First-principles data

| Compound | Symmetry | Theory | Remark | Energy of mixing ΔE_mix (reference states: GaSbSeTe₂ and GaSbSTe₂, both in space group Imm2) [meV atom⁻¹] |
|---|---|---|---|---|
| orthorhombic ordered GaSbSe₀.₅S₀.₅Te₂ | #44 | PET-OMat-S (machine-learned potential) | doubtful: the cell and its end members may not have kept one structure | -8.650 |